We ran DFT (r2SCAN) on a Ga atom (bonded to 4 O; 3.20 Å from the defect) at interstitial H (charge -1; as a hydroxyl; nearest metals Ga at 2.6 Å, In at 2.7 Å, In at 2.7 Å, In at 2.9 Å and Zn at 3.0 Å) in a-InGaZnO4 (low density, 5.24 g/cc) (remark: such values missed their lab check; a learned potential made the glass; metals trap two of the electrons, and in HSE06 such forms are almost never as stable as charge +1; includes a lasting rearrangement of the glass) and found that its ⁷¹Ga QCC (C_Q) is -14.6 MHz and its quadrupole asymmetry parameter η is 0.81.